Computed values

Compound & System & Method & Remark & Result \\
\hline
V_O near the m-ZrO2(001)/a-SiO2 interface & 1.5 Å into the monoclinic ZrO2 from interface 1, at a site bonded to 3 Zr & DFT-HSE06 & one site in one model; includes a wider rearrangement of the stack; this method missed its lab check & transition level above valence band of monoclinic ZrO2 (+2/+1) 3.52 eV; transition level below conduction band of monoclinic ZrO2 (+2/+1) 1.69 eV; transition level above valence band of amorphous SiO2 (+2/+1) 4.06 eV; transition level below conduction band of amorphous SiO2 (+2/+1) 3.41 eV \\
amorphous In-Ga-Zn-O (In:Ga:Zn = 1:2:1) & O atom (bonded to 3 Ga; 3.35 Å from the defect) at an O vacancy (charge 0; the missing O was bonded to 2 Ga and 1 Zn; nearest metals Ga at 1.5 Å, Ga at 1.6 Å, Zn at 2.1 Å, Zn at 3.4 Å and Ga at 3.5 Å) & DFT-r2SCAN & such values missed their lab check; a learned potential made the glass & quadrupole coupling C_Q of ¹⁷O 5.72 MHz; field-gradient asymmetry η 0.12 \\
amorphous InGaO_x (In/Ga = 3/1) & O atom (bonded to 4 In at 2.12 to 2.35 Å), defect-free, quenched sample 1 & HSE06 on r2SCAN geometries & such values missed their lab check; a learned potential made the glass; the sign means little, as η is near 1 & quadrupole coupling C_Q of ¹⁷O -1.97 MHz \\
bare Ru(0001) & H2 adsorbed on a full inhibitor layer of butanal (bound by butanal → C4H7O* + ½ H2; 3.8 per nm²), 1.57 nm² cell & r2SCAN+rVV10 & this method missed its lab check on layers' densities and losses; includes a rearrangement of the surface; the adsorbed molecule has a nearly broken bond & molecular adsorption energy (negative if bound) -0.37 eV \\
dissociation of adsorbed CH2CC into adsorbed CHCC and H on the Al/Rh-terminated RhAl(110) surface & - & harmonic transition-state theory on rev-vdW-DF2 & this method missed its lab check on barriers & log10 of the forward rate constant in s⁻¹ (200 °C) 2.5; log10 of the forward rate constant in s⁻¹ (300 °C) 4.3; log10 of the forward rate constant in s⁻¹ (400 °C) 5.6; log10 of the backward rate constant in s⁻¹ (300 °C, per site at unit coverages) 6.5 \\
porous carbon-doped oxide (SiCOH) with a methyl-to-silicon ratio of 2:3 (Si27C18O45H54 supercell) & reaction Si-CH3 + H2O → Si-OH + CH4 of one molecule with one Si-CH3 bond, at one 1.83 Å bond picked for a low transition state, with the attacked Si bonded to 3 O and 1 C, and the leaving C to 3 H and 1 Si at angles of 110°, 110° and 112° to the bond, before the molecule comes & r2SCAN+rVV10 & the glass is a bond-switching model & Bader charge of the attacked Si 3.16 e; Bader charge of the leaving C -0.74 e \\
tetragonal (P42/nmc) ZrO2 with Pb on 3.12% of the cation sites and compensating vacancies on 1.56% of the O sites & stress-free, one quasi-random Zr31PbO63 cell & r2SCAN+rVV10 & - & effective coordination number of Pb 5.5; mean bond length of Pb 2.382 Å; effective coordination number of Zr 6.5; mean bond length of Zr 2.150 Å; effective coordination number of O 3.3; mean bond length of O 2.152 Å \\
gas-phase reaction e + MoO2F2 → MoO2F + F⁺ + 2e & - & ωB97M-V//ωB97X-D3(BJ) & not checked against measurements & thermochemical threshold energy at 0 K 22.98 eV \\
vacuum-separated HfO2 (112) slab containing 8 cation planes and constructed from the tetragonal structure (space group P42/nmc) & indexed on a 3.6 × 3.6 × 5.2 Å cell, with 4 H2O taken up on each face per 36 Å² cell & r2SCAN+rVV10 & not checked against measurements; it may have no barrier to the lower form; only metastable & mean bond length in cation layer 1 (counted from the surface, mean of both faces) 2.081 Å; mean bond length in cation layer 2 (counted from the surface, mean of both faces) 2.118 Å; mean bond length in cation layer 3 (counted from the surface, mean of both faces) 2.131 Å; mean bond length in cation layer 4 (counted from the surface, mean of both faces) 2.123 Å \\
Si-Si scission by NH3(aq) (Si model cluster: SiH(SiH3)2-SiH3) & 3 further explicit waters, etchant at 1 mol/L, direct path with no adduct & PBE0-D3(BJ)/SMD//B3LYP-D4 & this method missed its lab check & Gibbs energy barrier at 25 °C (largest rise from the reactants or any minimum reached first) 147.6 kJ/mol; log10 of the Eyring rate per bond in s⁻¹ (25 °C, 1 mol/L of etchant) -13.1 \\
bare anatase TiO2(101) & etch step COF2(g) → COF (on 1 O and 1 Ti) + F (on 1 Ti) (COF2 breaking its C-F bond), 1.16 nm² cell & r2SCAN+rVV10 & the saddle covers only a later part of the step; charges from the smooth valence density & Bader charge of the reacting Ti atom at the transition state 2.31 e; Bader charge of the reacting O atom at the transition state -1.24 e; Bader charge of the reacting C atom at the transition state 2.35 e; Bader charge of the reacting F atom at the transition state -0.64 e \\
atomic S adsorbed on bare NiSi(010), in the setting Pnma, whose b is the shortest axis & coverage 0.89 per nm² & r2SCAN+rVV10 & the thin slab distorts; the surface is metastable, as it has a lower form; a bond of the surface opens & deformation energy of the surface 0.20 eV; interaction energy of the deformed adsorbate and surface -5.44 eV; nonlocal dispersion term of the adsorption energy -0.19 eV; zero-point energy change on adsorption 0.05 eV; highest harmonic wavenumber of the adsorbate 469 cm-1 \\
an O vacancy with added H near the interface of amorphous HfO2 on amorphous In2O3 & 2.4 Å into the amorphous In2O3 from interface 1 & DFT-r2SCAN & one site in one model; the passivant doesn't stay bonded at the defect; this method missed its lab check & O-H bond length (charge state +3) 0.973 Å; harmonic O-H stretch wavenumber (charge state +3) 3625 cm-1; anharmonic O-H stretch wavenumber (charge state +3) 3434 cm-1; harmonic O-D stretch wavenumber (charge state +3) 2639 cm-1; anharmonic O-D stretch wavenumber (charge state +3) 2537 cm-1 \\
antiparallel 2L HfS2 at the AbC AcB → AbC BaC sliding midpoint & under a vertical pressure of 4 GPa, sites lettered from the bottom, anions in capitals & rev-vdW-DF2 & not checked against measurements; sensitive to the choice of valence shells & energy (enthalpy) relative to AbC AcB stacking 33.19 meV per unit cell; interlayer spacing between the facing atomic planes 2.738 Å \\
α-cristobalite SiO2(101) with 2.4 OSiMe3 and 2.4 OH per nm² & etch step (*O)Si(CH3)3 + H2O(g) → (*O)Si(CH3)2(OH) + CH4(g) (H2O replacing CH3), 1.63 nm² cell & r2SCAN+rVV10 & not checked against measurements & adsorption energy before reaction (negative if bound) -0.81 eV; reaction energy (from the separated reactants to the separated products) -1.64 eV; reaction energy (from the separated reactants to the adsorbed products, before desorption) -1.58 eV \\
decomposition of surface-bound HCOOH to surface-bound CHOH and oxygen adatom on Rh(211) & - & rev-vdW-DF2 & this method missed its lab check & activation barrier from the adsorbed reactant 0.90 eV; energy of the transition state relative to the gas-phase reactant -0.10 eV \\